{"compound": "FeNbSe3", "space_group": "No. 163", "system": "(11-21) slab", "method": "r2SCAN+rVV10", "remark": "perhaps lowered by a distortion", "surface energy per unit area [J/m2]": 0.55}
{"compound": "Mg2ZnSeS2", "space_group": "No. 36", "method": "r2SCAN meta-GGA", "total magnetic moment per atom [μB/atom]": 0.00}
{"compound": "AgMn6(P3O10)(P2O7)2", "space_group": "No. 11", "system": "neutral vacancy on the O sublattice (VO), O-rich", "method": "r2SCAN+U", "formation energy E_f [eV]": 4.05}
{"compound": "ScZr2Te4", "space_group": "No. 12", "method": "r2SCAN+rVV10, for its lowest face", "surface energy [J/m2]": 0.42, "workfunction ϕ [eV]": 4.24}
{"compound": "HfTiInN", "space_group": "No. 164", "method": "r2SCAN+rVV10", "density ρ [g cm⁻³]": 9.56, "energy relative to competing phases [meV/atom]": 15, "cohesive energy [eV/atom]": 5.97, "DOS at EF [per eV per atom]": 0.40}
{"compound": "SrZrTe3", "space_group": "No. 62", "system": "(001) slab", "method": "r2SCAN+rVV10", "surface energy per unit area [J/m2]": 0.47}
{"compound": "Y6MnBi2", "space_group": "No. 189", "method": "r2SCAN meta-GGA", "lowest antisite pair formation energy [eV]": 1.62}
{"compound": "LiBaAs", "space_group": "No. 187", "method": "r2SCAN+rVV10", "total magnetic moment per atom [μB/atom]": 0.00}
{"compound": "LaZn3Si", "space_group": "No. 107", "system": "(103) slab", "method": "GGA-PBEsol", "surface energy per unit area [J/m2]": 1.27}
{"compound": "AgHg2GaSe4", "space_group": "No. 82", "system": "(110) slab", "method": "r2SCAN+rVV10", "surface energy per unit area [J/m2]": 0.43}
{"compound": "YCrSbO6", "space_group": "No. 163", "method": "r2SCAN+U", "OH* binding free energy ΔG_OH [eV]": 1.02, "overpotential for the oxygen evolution reaction (OER) [V]": 0.88, "free energy change from *OH to *O [eV]": 1.11, "absolute deviation of ΔG_O − ΔG_OH from 1.6 eV [eV]": 0.49}
{"compound": "Hf3Ir", "space_group": "No. 121", "system": "compare: mixture", "method": "LDA against the same mixture relaxed again", "LDA decomposition energy (compound minus competing-phase mixture) [meV/atom]": -9}
{"compound": "Ba5SrO6", "space_group": "No. 12", "method": "derived from HSE06, and from the study of doping limits (r2SCAN, against HSE06's band edges)", "energy difference between the n-type and p-type doping limits [eV]": 3.73}
{"compound": "Ti7Nb8PdC16", "space_group": "No. 2", "method": "r2SCAN meta-GGA", "density ρ [g cm⁻³]": 6.63, "energy relative to competing phases [meV/atom]": 128, "cohesive energy [eV/atom]": 7.23, "DOS at EF [per eV per atom]": 0.33}
{"compound": "Ca5MnO6", "space_group": "No. 12", "method": "HSE06 hybrid DFT", "computed band gap [eV]": 4.40}
{"compound": "AuSi29N40", "space_group": "No. 1", "method": "r2SCAN meta-GGA", "computed band gap [eV]": 0.46}
{"compound": "ZnGeAsP", "space_group": "No. 24", "method": "the study of doping limits (r2SCAN, against HSE06's band edges)", "n-type doping limit below the conduction band minimum [eV]": 0.42, "E_pin(p-type) − E_VBM [eV]": -0.27}
{"compound": "rutile SnO2", "system": "F-on-O substitution (FO)", "method": "a hydrogen-like model (on r2SCAN's band mass)", "remark": "a hydrogen-like estimate", "donor ionisation energy EC − ED calculated with HSE06 [eV]": 0.03, "HSE06 energy separation between the deepest defect level and the nearest band edge [eV]": 0.03}
{"compound": "Mg3AuGa3", "space_group": "No. 12", "system": "(113) slab", "method": "r2SCAN meta-GGA", "surface energy per unit area [J/m2]": 0.76}
{"compound": "TlCdI3", "space_group": "Pnma", "method": "r2SCAN+rVV10, averaged at 300 K", "direction-averaged hole mass [m0]": 1.01}
{"compound": "MnCoAl5", "space_group": "No. 123", "system": "(101) slab", "method": "r2SCAN meta-GGA", "surface energy per unit area [J/m2]": 1.50}
{"compound": "BaZnO2", "space_group": "No. 152", "system": "(01-12) slab", "method": "r2SCAN+rVV10", "remark": "about 1.1 eV less on a face of like energy", "CBM depth below vacuum (semi-local functional) [eV]": 2.33, "depth of the valence band maximum below the vacuum level in semilocal DFT [eV]": 5.15}
{"compound": "Lu2MgS4 thiospinel", "method": "r2SCAN meta-GGA", "density ρ [g cm⁻³]": 5.08, "energy relative to competing phases [meV/atom]": -13, "cohesive energy [eV/atom]": 5.32}
{"compound": "ThCu5In", "space_group": "Pnma", "method": "r2SCAN meta-GGA", "density ρ [g cm⁻³]": 10.01, "energy relative to competing phases [meV/atom]": -49, "cohesive energy [eV/atom]": 4.20, "DOS at EF [per eV per atom]": 0.36}